DFT results

With HSE06 hybrid DFT, we obtain for the zinc-silicon pair (Zn_Al–Si_Al) in sapphire (Al2O3) (charge -1, spin 1/2, about C1 symmetry, nucleus: O with 3 Al at 1.80 to 1.91 Å, 2.3 Å from the atom with the most spin) (remark: this charge is never the stable one) a ¹⁷O principal hyperfine coupling constant (smallest in magnitude) of -85.2 MHz, a principal component of A(¹⁷O) with the second-largest magnitude of -85.3 MHz, a ¹⁷O HFC principal value A_ii (greatest in magnitude) of -121 MHz and a core-polarisation term of the isotropic ¹⁷O HFCC of 8.19 MHz.
With HSE06 hybrid DFT, we obtain for the titanium-calcium pair (Ti_Hf–Ca_Hf) in monoclinic HfO2 (charge -1, spin 1/2, about C1 symmetry, nucleus: O with 1 Ti at 1.87 Å, 1 Hf at 2.12 Å and 1 Ca at 2.53 Å, 2.16 Å from the atom with the most spin) (remark: this charge is never the stable one) a ¹⁷O principal hyperfine coupling constant (smallest in magnitude) of 12.3 MHz, a principal component of A(¹⁷O) with the second-largest magnitude of 14.3 MHz, a ¹⁷O HFC principal value A_ii (greatest in magnitude) of -180 MHz and a core-polarisation term of the isotropic ¹⁷O HFCC of 56.4 MHz.